## magnesium zinc oxide Mg<sub>2</sub>ZnO<sub>3</sub> [I4/mmm], +1.6% [100] uniaxial strain
PBE0@PBE results
calculated lowest direct band-gap energy E<sub>dir</sub>: 5.644 eV